Calculated properties

According to EV93, a neutral Ni vacancy in ScNiGa5 (P4/mmm) (28-atom cell) has an average DOS within approximately ±0.4 eV of the Fermi level of 0.359 states/eV per atom.

At the r2SCAN+rVV10 level, a two-dimensional structure of tin(II) bromide (#164) (1L nanosheet) shows a CBM depth below vacuum of 4.1 eV.

According to PET-OMat-S (machine-learned potential), Co₄V₂SiGe₃ (#38) has a formation enthalpy of -0.1 eV per atom.

According to HSE06, a (001)-oriented surface of W₂Cr (#139) (13.7 Å thick film) has a calculated bandgap energy of 0.0 eV.

According to HSE06, quaternary Heusler MnRhCoSn (remark: doubtful: it includes the strain energy of another functional's geometry) has a formation enthalpy of -0.5 eV per atom.

According to PET-MAD-S 1.6 (machine-learned potential), a neutral missing magnesium atom (site 4 of 4) in Sr₂Mg₅In₃ (#115) (30-atom cell, μi = μi(pure element)) has a formation energy E_f of 0.4 eV.

According to r2SCAN, sulfur on the selenium site in In₃Se₄ (#215) (1 of 16 replaced) has an a-axis length of 6.013 Å, an average bond length at the dopant site (3 nearest neighbors) of 2.548 Å and a per-atom volume change ΔV/V0 of -0.727 %.

According to r2SCAN, a neutral missing fluorine atom in Cs₂KTiF₆ (#225) (supercell of 30 atoms) has an average DOS within approximately ±0.4 eV of the Fermi level of 0.249 states/eV per atom, a spin polarization ratio near the Fermi energy of 99.82 %, a net magnetic moment of the simulation cell (spin only) of 3.998 μ_B and a maximum local spin moment of 1.165 μ_B.

According to LDA, Zr₂TiMoC₄ (#160) has an average DOS within approximately ±0.4 eV of the Fermi level of 0.296 states/eV per atom.

According to PBEsol, arsenic on the germanium site (next to 1 Ge, 3 Rh and 5 Y) in Y₃RhGe₃ (#2) (1 of 12 replaced) has a substitution energy of -0.4 eV.

At the r2SCAN level, a (110)-oriented surface of Nb₃W₄Mo (#99) (4.5 Å thick film) shows a γ_surf of 2.9 J/m^2.

At the r2SCAN+D3(BJ) level, a two-dimensional structure of TaCoTe₂ (#14) (2 layers thick) shows a cleaving energy of 0.5 J/m^2.